Calculations on the metal atom (of those within 4 Å) whose 1s level changes most at interstitial H (charge +1) in non-crystalline InGaZnO4 with HSE06 ΔSCF on r²SCAN geometries (remark: not checked against measurements; a learned potential made the glass; without the cell's charged background, about 0.2 eV higher per unit of positive charge; some sites aren't minima in HSE06; some sites include a lasting rearrangement of the glass) yield a mean shift in Zn 2p core-electron binding energy (ΔCEBE) across 25 sites where the atom is zinc, measured from that element's average in the defect-free film of 0.12 eV, a lowest Zn 2p binding energy shift among 25 Zn sites with respect to the Zn average in the defect-free film of -0.46 eV, a highest zinc 2p binding-energy shift among the 25 sites occupied by zinc, with that element's mean in the defect-free film taken as zero of 0.71 eV, a Zn 2p ⟨ΔE_b⟩ over the 16 sites with bonds to 4 O (zero at the mean Zn binding energy of the film without defects) of 0.12 eV and a Zn 2p ⟨ΔE_b⟩ over the 8 sites with bonds to 5 O (zero at the mean Zn binding energy of the film without defects) of 0.05 eV.